Computed values

[r2SCAN] Li6AsBi (P-6m2): electron effective mass = 0.29 m_0